DFT results

B2 NiAl in Pm-3m, cubic | LAK | density of states within about 0.2 eV of the Fermi level: 0.435 states/eV per atom | mean Fermi velocity: 7.003 10⁵ m/s
TiTaSi2 in R-3m, rhombohedral | DFT (LDA) | density of states within about 0.2 eV of the Fermi level: 0.611 states/eV per atom | mean Fermi velocity: 4.010 10⁵ m/s
TaVC2 in P-6m2, hexagonal, fixed TaNbC2 cell | DFT-PBEsol | density of states within about 0.2 eV of the Fermi level: 0.633 states/eV per atom | mean Fermi velocity: 4.037 10⁵ m/s | Drude plasma energy (mean over directions): 4.976 eV | Drude plasma energy (in the basal plane): 4.279 eV | Drude plasma energy (along c): 6.138 eV | resistivity times mean free path, ρλ (mean over directions): 9.067 10⁻¹⁶ Ω m²
hcp Hf in P63/mmc | DFT (LDA) | density of states within about 0.2 eV of the Fermi level: 0.825 states/eV per atom | Drude plasma energy (mean over directions): 4.225 eV | Drude plasma energy (in the basal plane): 4.141 eV | Drude plasma energy (along c): 4.388 eV | resistivity times mean free path, ρλ (mean over directions): 13.57 10⁻¹⁶ Ω m² | resistivity times mean free path, ρλ (in the basal plane): 15.11 10⁻¹⁶ Ω m²
hexagonal close-packed Re | AM05 | density of states within about 0.2 eV of the Fermi level: 0.774 states/eV per atom
NaTiSe2 in R-3m, rhombohedral, fixed NaTiS2 cell | AM05 | density of states within about 0.2 eV of the Fermi level: 0.528 states/eV per atom | mean Fermi velocity: 3.624 10⁵ m/s
TaWN in P3m1 | AM05 | density of states within about 0.2 eV of the Fermi level: 0.563 states/eV per atom | mean Fermi velocity: 6.411 10⁵ m/s
A15 Nb3Ga, fixed Nb3Sb cell | DFT-PBEsol | density of states within about 0.2 eV of the Fermi level: 1.626 states/eV per atom